Calculated properties

We ran G0W0 from r²SCAN on SrCa2(O2)3 (C2/c) and found that its calculated difference between the direct and fundamental G0W0 band gaps without excitonic effects is 0.66 eV.